DFT results

We ran r²SCAN + T-matrix and Boltzmann transport on a Be_C center in 3C-SiC [F-43m, #216] (neutral, 2 unpaired electrons, 1e20 defects/cm³) (remark: this method missed its lab check; leaves out scattering by the defect's spin or reorientation) and found that its average phonon-defect relaxation rate 1/τ at 2 THz, mass mismatch only is 0.00073 ns⁻¹, its average phonon-defect relaxation rate 1/τ at 3 THz, mass mismatch only is 0.0038 ns⁻¹, its average phonon-defect relaxation rate 1/τ at 4 THz, mass mismatch only is 0.012 ns⁻¹, its average phonon-defect relaxation rate 1/τ at 6 THz, mass mismatch only is 0.069 ns⁻¹, its average phonon-defect relaxation rate 1/τ at 8 THz, mass mismatch only is 0.28 ns⁻¹ and its average phonon-defect relaxation rate 1/τ at 12 THz, mass mismatch only is 0.49 ns⁻¹.